Simulation summary

When CaScZn2 in P4/mmm is calculated with DFT (r2SCAN) (remark: metallic, and in good metals electrons carry most of the heat), the bulk/shear modulus ratio is 1.50, the longitudinal wave speed c_L is 4.95 km/s, the v_t is 2.95 km/s, the average sound velocity is 3.26 km/s, the Debye temperature is 351 K and the minimum lattice thermal conductivity is 0.79 W/mK.